Computed values

| compound | space group | functional | average DOS within approximately ±0.2 eV of the Fermi level [states/eV per atom] | intraband plasma frequency ω_p (isotropic average) [eV] | orientation-averaged ρλ product [10⁻¹⁶ Ω m²] |
|---|---|---|---|---|---|
| Al2Nb | No. 10 | GGA-PBEsol | 0.494 | 4.411 | 13.40 |